* silicon-I, scandium at an interstitial site (Sc_i), charge 0, spin 3/2, about Td symmetry, nucleus: Si with 4 Si at 2.32 to 2.45 Å and 1 Sc at 2.51 Å, 2.51 Å from the atom with the most spin, mean of 4 alike: HSE06 (remark: the ground state is unsure; sensitive to the k-mesh; the isotropic part lacks core polarization) weakest principal silicon-29 hyperfine coupling -18.2 MHz, middle principal silicon-29 HFC value by magnitude -18.2 MHz, largest-magnitude principal component of A(²⁹Si) -22.1 MHz
* silicon carbide (#186), N_C at a triple Shockley stacking fault (3SSF) of type (5,3) on (0001), 4H polytype, Zhdanov numbers counted towards the Si face, charge +1, relative to its hexagonal site in the bulk on the polar fault's lower-energy side: HSE06 on r2SCAN geometries (VASP) (remark: not checked against measurements; uncertain by about 0.01 eV from the potential step across the fault) segregation energy in a cubic-stacked layer 0.9 Å from the fault centre towards the cation face 0.242 eV, relative defect energy ΔE at a cubic (k) site 1.6 Å from the fault mid-plane towards the anion-polar face 0.155 eV, relative defect energy ΔE at a cubic (k) site 4.1 Å from the fault mid-plane towards the anion-polar face 0.090 eV
* lithium interstitial in amorphous Al2SiO5, Fermi level at mid-gap: DD-PBE0 on r2SCAN geometries (remark: not checked against measurements; a learned potential made the glass) minimum-energy charge state q 1 e
* rhombohedral yttrium oxyfluoride (#166), tungsten at an interstitial site (W_i), in the growth that favours it most, with chemical potentials relative to the elements of 0 eV for W: r2SCAN with HSE06 band edges (remark: a lower state may be missing; an unsure finite-size correction; not checked against measurements) defect formation energy at the valence band maximum (q = +6) -8.83 eV, defect formation energy at the valence band maximum (q = +4) -5.96 eV, defect formation energy at the valence band maximum (q = +3) -3.72 eV
* amorphous phase of In-Ga-Zn-O with 2:1:1 cation stoichiometry, In atom (bonded to 5 O; 3.79 Å from the defect) at interstitial H (charge -1; as a hydroxyl; nearest metals Ga at 2.4 Å, In at 2.7 Å, In at 2.7 Å, In at 2.8 Å and In at 2.8 Å): r2SCAN (remark: not checked against measurements; a learned potential made the glass; metals trap two of the electrons, and in HSE06 such forms are almost never as stable as charge +1; without the cell's charged background, about 0.2 eV higher per unit of positive charge; with the core hole its sign may differ) In 1s binding energy shift in the initial-state approximation, relative to the In mean in the pristine film -0.24 eV, initial-state In 1s core-level binding energy shift relative to the same atom in the defect-free structure -0.10 eV
* amorphous silicon oxycarbide with 9% C and no H (modelled as Si42C10O64), reaction Si-C + HF → Si-F + H-C of one molecule with one Si-C bond, mean over 3 typical bonds: r2SCAN+rVV10 (remark: this method missed its lab check on reaction energies; the glass is a bond-switching model) ΔEr with respect to the isolated gas molecule and the empty glass host (exothermic if < 0) -0.21 eV
* OSG (SiCOH) with a Si-CH2-Si to Si-O-Si ratio of 1:3 (Si32C16O48H32 cell), one Ne atom, at one cell's bottleneck, in a ring of 8 Si, 2 C and 6 O atoms, centred 1.51 Å from the nearest atom of the undisturbed glass, closest contact Ne to H 2.34 Å: PBE0-D3(BJ) on r2SCAN+rVV10 geometries (remark: not checked against measurements; the glass is a bond-switching model) permeation barrier (highest point on the lowest-barrier path through the glass, relative to the free gas) 0.28 eV, diffusion activation energy ED (maximum along the most favourable pathway through the glass, measured from the most stable site) 0.35 eV
* Bi_ad on free-standing monolayer PdSe2 (pentagonal): rev-vdW-DF2 (remark: not checked against measurements) binding energy of the free neutral atom to the sheet (positive if bound) 1.92 eV
* monoclinic zirconia, mercury dopant on a zirconium site (HgZr), net spin 0 μB at charge 0 and 1 μB at charge -1, in a metastable form at charge -1: DD-r2SCAN (remark: one charge is never the lowest (negative U); one vibration describes it poorly; from an extrapolated curve; such barriers missed their lab check, and real ones can be far lower) Eb,n (classical, CC diagram, q = 0 before capture) 0.05 eV
* the reaction Al(CH3)2Cl* → Al(CH3)2* + Cl* on Al-terminated θ-CuAl2(001) precovered with 21.9 Cu per nm², 1.46 nm² cell: RPBE//rev-vdW-DF2 (remark: the surface itself rearranges; the layer rearranges into a lower form than its reference; an adsorbed state may be short-lived; it may split as it lands; the layer has a lower arrangement that the search missed; the barrier may be too high, as the path starts above the reactants' lowest state; counts from the reactant's rearranged layer; the top may be too high, as its layer is in a higher form than the reactant's; the layer is metastable) activation energy from the adsorbed reactant 1.09 eV
* gas-phase dissociative ionization e⁻ + GeCl3(NHMe) → GeCl3 + NHMe⁺ (rearranged) + 2 e⁻: PBE0-D3(BJ)//ωB97X-D3(BJ) (remark: not checked against measurements) 0 K thermochemical limit for the reaction 9.25 eV
* amorphous carbon-doped silicon oxide (SiCOH) with a methyl/Si molar ratio of two thirds (represented by Si27C18O45H54), reaction Si-O + NH3 → Si-NH2 + H-O of one molecule with one Si-O bond, mean over 3 typical bonds: rev-vdW-DF2 on r2SCAN+rVV10 geometries (remark: barely checked against measurements; the glass is a bond-switching model; probably about 0.2 eV too low, to judge by coupled cluster on molecules) reaction barrier measured from the free molecule and the empty glass 1.61 eV, activation energy relative to the molecule's lowest-energy state next to the bond 1.80 eV